Simulation summary

The Va_O defect in shcherbinaite (vanadium(V) oxide) (crystallographic site 4e at (0.25, 0.1, 0.49), synthesis conditions most favoring the defect) was studied in r2SCAN+rVV10 with HSE06 band edges (remark: further charges may be stable), where its formation energy with Fermi level in mid gap equals -0.71 eV.

BiAlO3 (space group R-3) was studied in r2SCAN+rVV10, where its calculated layer band gap equals 4.16 eV, its calculated layer least direct gap equals 4.17 eV and its calculated layer band gap with spin-orbit coupling equals 3.99 eV.